{"formula": "Ru substituting for W at the (114)[1-10] symmetric tilt grain boundary in C11b WSi2", "case": "most stable site, one solute atom per 0.82 nm²", "xc": "r²SCAN", "shortest Ru-Si distance from the solute [Å]": 2.43, "shortest Ru-W distance from the solute [Å]": 3.06, "Bader charge of the Ru solute [e]": -0.87, "Voronoi volume of the Ru solute [Å³]": 13.6}
{"formula": "pristine RuAl (110) facet", "case": "C atom (bonded to H and 2 C, and to Al and Ru of the surface; one of 2 alike) of intact adsorbed RuCp2, coverage 1.00 per nm²", "xc": "RPBE ΔSCF on r2SCAN+rVV10 geometries", "remark": "not checked against measurements; partly dissociated, with a bond stretched by over 18%; at best metastable, as a reacted form is lower", "core-level C 1s binding-energy shift (relative to C bonded to H, 2 C and Ru in gaseous RuCp2, after adding the adsorbate-free surface's work function) [eV]": -1.01}